| Compound | System | Method | Remark | Result |
|---|---|---|---|---|
| (110) surface of silicon with every outermost atom terminated by a single hydrogen atom | etch step (*Si)(*SiH)2Si• + HCl(g) → (*Si)(*SiH)2SiCl + H(g) (the dangling bond taking Cl from HCl), 1.25 nm² cell | HSE06-D3(BJ)//r2SCAN+rVV10 | not checked against measurements | E_ads = E(surface + reactant) − E(surface) − E(reactant) -0.26 eV; ΔE (separated reactants → separated products) 0.29 eV |
| α-cristobalite SiO2(101) with a single-silanol density of 4.9 nm⁻² | reaction O-Mg(C5H5)* + N2H4 → O-Mg(NHNH2)* + CpH (co-reactant's ligand exchange; following O-H* + MgCp2 → O-Mg(C5H5)* + CpH; the grafted Mg is bonded to one O and one OH of the surface), 1.63 nm² cell | rev-vdW-DF2//r2SCAN+rVV10 | not checked against measurements | E(pre-reaction complex) − E(surface) − E(gas-phase reactant) -1.07 eV; E(separated products) − E(separated reactants) at the best site found 1.06 eV |